rSCAN gives the (001) surface of periclase (magnesium oxide) (6.3 Å thick film) (remark: doubtful: it includes the strain energy of another functional's geometry) a specific surface energy of 1.11 J/m^2. When the (001) surface of MgO (Fm-3m) is measured, the surface energy is 1.15 J/m² ((001) face, extrapolated to 0 K).

PBE+D3(BJ) gives the (11-20) surface of Ga2AsSb (P3m1, no. 156) (4.2 Å thick film) (remark: doubtful: it includes the strain energy of another functional's geometry) a specific surface energy of 0.55 J/m^2.

r2SCAN+rVV10 predicts that the (100) surface of TiVW2N2 (Imm2) (4.2 Å film) (remark: doubtful: it includes the strain energy of another functional's geometry) has a specific surface energy of 2.28 J/m^2.

PBE predicts that the (001) surface of Hf5CN4 (I4/m, no. 87) (6.8 Å thick film) has a specific surface energy of 1.53 J/m^2.

PBEsol predicts that the (100) surface of WMoN (I-4m2, no. 119) (6.3 Å thick film) has a specific surface energy of 2.31 J/m^2.

MEAM (force field) predicts that the (111) surface of L12 TiPt3 (11.3 Å thick film) has a specific surface energy of 2.22 J/m^2.

PBEsol predicts that the (010) surface of brannerite-type cadmium metavanadate (C2/m, no. 12) (7.1 Å thick film) has a specific surface energy of 0.69 J/m^2.

BLYP gives the (001) surface of CdO (Fm-3m) (7.1 Å film) (remark: doubtful: it includes the strain energy of another functional's geometry) a specific surface energy of 0.28 J/m^2. When CdO (Fm-3m) is measured, the mean surface energy is 0.5 J/m² (rough surface enthalpy from heat of dissolution of powder, heat of solution calorimetry).

PBE predicts that the (010) surface of La4S5O (Cm) (4.3 Å film) has a specific surface energy of 0.53 J/m^2.

PBEsol gives the (111) surface of Al2Ti (Fm-3m, no. 225) (17.8 Å thick film) a specific surface energy of 1.39 J/m^2.

PET-OMat-S (machine-learned potential) predicts that the (110) surface of Ru3Ni (Pmmm, no. 47) (8.6 Å thick film) has a specific surface energy of 2.25 J/m^2.

PBEsol predicts that the (010) surface of InAl3AsBi3 (Cm, no. 8) (11.1 Å thick film) has a specific surface energy of 0.40 J/m^2.

PBE gives the (010) surface of Ta2O5 (tantalum pentoxide) (Cmmm, no. 65) (19.4 Å thick film) (remark: doubtful: it includes the strain energy of another functional's geometry) a specific surface energy of 0.51 J/m^2.

PBE predicts that the (11-20) surface of TaN (tantalum nitride) (P-6m2, no. 187) (5.8 Å thick film) has a specific surface energy of 3.01 J/m^2.

MACE-MPA-0 (machine-learned potential) gives the (010) surface of Ge2NPO (Cc, no. 9) (6.2 Å thick film) a specific surface energy of 0.54 J/m^2.

vdW-DF gives the (001) surface of CoCuTe4 (P21/c) (12.7 Å film) (remark: doubtful: it includes the strain energy of another functional's geometry) a specific surface energy of 0.22 J/m^2.